Computed values

DFT-PBE run on ordered Hf0.5Zr0.5GeO4 [I-4], biaxial ε_∥ = +1%, (001) plane finished: lattice constant a = 4.948 Å, lattice constant c = 10.56 Å, density = 6.976 g/cm³, mean distance to the nearest neighbour = 1.863 Å, shortest distance from Zr to its first shell of neighbours = 2.169 Å, longest distance from Zr to its first shell of neighbours = 2.287 Å
Stillinger-Weber (force field) run on ordered Cd0.5Zn0.5Se0.5Te0.5 [Pmm2], biaxial ε_∥ = +1%, (001) plane (remark: without LO-TO splitting) finished: highest zone-center phonon frequency = 297 cm-1
DFT-r2SCAN run on Al3PAs2 [Cmc21] (remark: doubtful) finished: mean electron effective mass = 0.31 m_e
DFT-PBE run on Mn4 Nd6 Pd1 Pt12 [I4/mmm] finished: lattice constant a = 9.711 Å, lattice constant c = 9.741 Å
r2SCAN+rVV10 run on PtSSe [P-6m2] finished: density of states within about 0.2 eV of the Fermi level = 0.548 states/eV per atom
GFN1-xTB (tight binding) run on WZrS3Se [P3m1] (remark: doubtful: it relaxed to a cell whose proportions differ from the given one's by over 8%) finished: volume = 20 Å³/atom
PBE+SOC run on Mo1 P2 Re1 [P-3m1] finished: density of states within about 0.2 eV of the Fermi level = 0.505 states/eV per atom
DFT-PBEsol run on ordered MnS0.5Se0.5 [C2/m], uniaxial strain ε = +1.6% along [001] finished: lattice constant a = 6.266 Å, lattice constant b = 3.646 Å, lattice constant c = 6.444 Å, density = 5.301 g/cm³, mean distance to the nearest neighbour = 2.544 Å, shortest distance from S to its first shell of neighbours = 2.510 Å